compound & space group & method & V/N [Å3/atom] \\
\hline
Ti3RePt2 & P4/mmm & HSE06 & 15.3 \\